Computed values

| Formula | Symmetry | System | Functional | Remark | Result |
|---|---|---|---|---|---|
| orthorhombic Cs2GeF2Br3Cl | Fmm2 | - | PET-MAD-S 1.6 (machine-learned potential) | - | maximum zone-centre phonon frequency ω_max of the modelled cell 573.5 cm-1 |
| NbSnTeS2Se | Cm | - | HSE03 | doubtful: it includes the strain energy of another functional's geometry | alloy formation enthalpy from the Pm parent compounds NbSnS3Se and NbSnTe3Se 21.66 meV/atom |
| tetragonal Ba-Zn-In compound BaZnIn3 | I4mm | (100) surface plane, 4.7 Å thin film | r2SCAN | - | theoretical bandgap energy 0.00 eV |
| tetragonal rubidium gadolinium telluride (RbGdTe4) | P4/nbm | Sr dopant on a Gd site (Sr(Gd)), substitution level 1/4 | HSE06 | - | theoretical maximum gap around the Fermi energy 0.288 eV; theoretical highest occupied to lowest unoccupied eigenvalue gap 0.000 eV |
| orthorhombic indium gallium nitride (InGa3N4) | Pmm2 | C dopant on a N site (C(N)) (next to 2 Ga and 2 In), substitution level 1/16 | PBEsol | - | ΔE_sub 3.31 eV |
| orthorhombic Ti-Co compound Ti3Co5 | Pbam | neutral Ti vacancy (V(Ti)) (10-fold site), 32-atom cell, Ti-rich growth conditions | PET-OMat-S (machine-learned potential) | - | ΔE_f 2.83 eV |
| tetragonal cadmium zinc telluride (CdZn5Te6) | P-4m2 | Li dopant on a Zn site (Li(Zn)) (site 3 of 3), substitution level 1/10 | BLYP+D3 | doubtful: it includes the strain energy of another functional's geometry | ΔE_sub -0.46 eV |
| monoclinic SrBiBS4 | C2/m | - | HSE06 | - | theoretical lowest direct bandgap 2.656 eV; hole eff. mass (directional harmonic avg.) 0.604 m_e |
| Ni3InN | Pm-3m | Al substituting for In, 1 in 8 | SCAN+rVV10 | - | average DOS within approximately ±0.4 eV of the Fermi level 0.371 states/eV per atom |
| monoclinic manganese zirconium sulfide (MnZrS3) | P21/m | (001) surface plane, 14.4 Å thin film | r2SCAN | - | net magnetic moment μ 1.00 μB/atom |
| monoclinic calcium chromium selenide (CaCr2Se4) | P2/m | neutral Se vacancy (V(Se)) (3-fold site), simulation box of 28 atoms | PBEsol+DMFT | - | maximum long-time d-shell magnetic moment in the paramagnetic phase 3.951 Bohr magnetons; largest equal-time local magnetic moment of any d shell 4.058 Bohr magnetons |
| tetragonal Ti-Mo compound Ti4Mo | I4/m | (100) surface plane, 3.6 Å thin film | r²SCAN+rVV10 | - | electron work function 3.71 eV |
| cubic chromium carbide (Cr23C6) | Fm-3m | Pb dopant on a Cr site (Pb(Cr)) (4-fold site), substitution level 1/23 | SevenNet-0 (machine-learned potential) | - | ΔE_sub 2.26 eV |
| tetragonal Mg-Sc-Zn compound MgSc2Zn | P4/mmm | neutral O interstitial (O(i)), simulation box of 32 atoms | LDA | - | average DOS within approximately ±0.4 eV of the Fermi level 0.899 states/eV per atom |
| orthorhombic La4PtSeTe2 | Imma | - | HSE06 | doubtful: it includes the strain energy of another functional's geometry | ΔH_f -1.76 eV/atom |
| rhombohedral Y-Ir-Ni compound Y2IrNi3 | R-3m | Au dopant on an Ir site (Au(Ir)), substitution level 1/4 | optB88-vdW | - | average DOS within approximately ±0.4 eV of the Fermi level 0.782 states/eV per atom |